Within r2SCAN+rVV10, zinc-blende MnSe (space group F-43m) is found to have an electron effective mass m* of 1.21 m0. Within r2SCAN, Cu₂HgSiS₄ (space group Pmn2₁) is found to have an electron effective mass m* of 0.23 m0. Within r2SCAN+rVV10, Zr₂Ir₂SbAs (space group P4̄m2) is found to have an electron effective mass m* of 0.25 m0. AuCrS₄ (space group P2/m) was studied in r2SCAN, where its electron effective mass m* equals 0.45 m0. Within r2SCAN+rVV10, ordered In₀.₇₅Al₀.₂₅Se (space group R3m) is found to have an electron effective mass m* of 0.16 m0. Within r2SCAN+rVV10, spinel-type HgAl₂Se₄ is found to have an electron effective mass m* of 0.08 m0. Ca₂ThP₂Br₂ (space group R3̄m) was studied in r2SCAN+rVV10, without spin-orbit coupling, where its electron effective mass m* equals 0.74 m0. Within r2SCAN+rVV10, Mg₂AsI (space group R3̄m) is found to have an electron effective mass m* of 0.28 m0. Within r2SCAN, MgTeO₄ (space group P2/c) is found to have an electron effective mass m* of 0.41 m0. Within r2SCAN+rVV10, TlAu3S2 (space group P-3m1) is found to have an electron effective mass m* of 0.30 m0. Within r2SCAN, ordered AgBr₀.₅Cl₀.₅ (space group Amm2) is found to have an electron effective mass m* of 0.26 m0. Within r2SCAN+rVV10, K₂HfCl₆ (space group Fm3̄m) is found to have an electron effective mass m* of 1.88 m0. Ge₃Ir₂Se₃ (space group R3̄) was studied in r2SCAN+rVV10, where its electron effective mass m* equals 0.37 m0. Within r2SCAN+rVV10, CuScTe2 (space group P3m1) is found to have an electron effective mass m* of 0.66 m0. Within r2SCAN+rVV10, Lu₃Al₅C₆ (space group P31m) is found to have an electron effective mass m* of 0.38 m0. Within r2SCAN, Sr₃PbSe₃S (space group Pm3̄m) is found to have an electron effective mass m* of 0.20 m0.